Simulation summary

Crystal, Case, Theory, Remark, Result
amorphous Al₂SiO₅ network, "reaction Si-O + H2 → Si-H + H-O of one molecule with one Si-O bond, at one 1.57 Å bond picked for a low transition state, with the attacked Si bonded to 4 O, and the leaving O to 1 Si and 1 Al at an angle of 147° to the bond, before the molecule comes", r2SCAN+rVV10, a learned potential made the glass, net Bader charge of the silicon atom under attack 3.24 e; Bader charge of the leaving oxygen -1.62 e
amorphous SiO₂ with one OH group per six Si atoms (Si₃₆O₇₅H₆ model), "reaction Si-O + HBr → Si-Br + H-O of one molecule with one Si-O bond, at one 1.63 Å bond picked for a low transition state, with the attacked Si bonded to 4 O, and the leaving O to 2 Si at an angle of 136° to the bond, with the molecule beside it, before it reacts", r2SCAN+rVV10, the glass is a bond-switching model, net Bader charge of the silicon atom under attack 3.26 e; Bader charge of the leaving oxygen -1.61 e; net Bader charge on the reacting molecule's Br -0.20 e; AIM charge on the hydrogen atom being transferred 0.23 e
"hydrogenated amorphous silicon, with 10% H (modelled as H12Si108)", "reaction Si-H + NH3 → Si-NH2 + H2 of one molecule with one Si-H bond, at one 1.51 Å bond picked for a low product, with the attacked Si bonded to 1 H and 3 Si, and the leaving H to 1 Si, before the molecule comes", r2SCAN+rVV10, a learned potential made the glass, net Bader charge of the silicon atom under attack 0.36 e; Bader charge of the leaving hydrogen -0.63 e
"H-containing amorphous SiBCN (8 at.% H, simulated as Si₂₈B₂₄N₅₄C₈H₁₀)", "reaction Si-N + HBr → Si-Br + H-N of one molecule with one Si-N bond, at one 1.77 Å bond picked for a low transition state and for a low product, with the attacked Si bonded to 3 N and 1 C, and the leaving N to 1 H, 1 B and 1 Si at angles of 108° and 146° to the bond, before the molecule comes", r2SCAN+rVV10, the glass is a bond-switching model, net Bader charge of the silicon atom under attack 2.99 e; Bader charge of the leaving nitrogen -1.93 e
amorphous HfSiO₄ network, "reaction Si-O + HBr → Si-Br + H-O of one molecule with one Si-O bond, at one 1.63 Å bond picked as typical, with the attacked Si bonded to 4 O, and the leaving O to 1 Si and 1 Hf at an angle of 137° to the bond, before the molecule comes", r2SCAN+rVV10, a learned potential made the glass, net Bader charge of the silicon atom under attack 3.24 e; Bader charge of the leaving oxygen -1.51 e
amorphous La2Si2O7, "reaction Si-O + HBr → Si-Br + H-O of one molecule with one Si-O bond, at one 1.63 Å bond picked as typical, with the attacked Si bonded to 4 O, and the leaving O to 1 Si and 2 La at angles of 103° and 134° to the bond, before the molecule comes", r2SCAN+rVV10, a learned potential made the glass, net Bader charge of the silicon atom under attack 3.21 e; Bader charge of the leaving oxygen -1.54 e
low-density amorphous SiO₂ network, "reaction Si-O + HCl → Si-Cl + H-O of one molecule with one Si-O bond, at one 1.62 Å bond picked as typical, with the attacked Si bonded to 4 O, and the leaving O to 2 Si at an angle of 129° to the bond, with the molecule beside it, before it reacts", r2SCAN+rVV10, the glass is a bond-switching model, net Bader charge of the silicon atom under attack 3.26 e; Bader charge of the leaving oxygen -1.63 e; net Bader charge on the reacting molecule's Cl -0.31 e; AIM charge on the hydrogen atom being transferred 0.32 e
amorphous CaMgSi₂O₆ network, "reaction Si-O + HF → Si-F + H-O of one molecule with one Si-O bond, at one 1.6 Å bond picked for a low transition state, with the attacked Si bonded to 4 O, and the leaving O to 1 Si and 2 Ca at angles of 94° and 134° to the bond, with the molecule beside it, before it reacts", r2SCAN+rVV10, a learned potential made the glass; other bonds change too, net Bader charge of the silicon atom under attack 3.22 e; Bader charge of the leaving oxygen -1.58 e; net Bader charge on the reacting molecule's F -0.80 e; AIM charge on the hydrogen atom being transferred 0.69 e